In₃Al₃NP₅ [P3m1, no. 156]
functional: GFN1-xTB (tight binding)
bulk modulus: 70 GPa

Zr2TeSe [Pmc21]
functional: DFT-PBEsol
bulk modulus: 104 GPa

V3B2 [Cmcm]
functional: MACE-MPA-0 (machine-learned potential)
remark: doubtful: it relaxed to a cell whose proportions differ from the given one's by over 8%
bulk modulus: 203 GPa

CdSnAsSb [Cm]
functional: PET-OMat-S (machine-learned potential)
bulk modulus: 37 GPa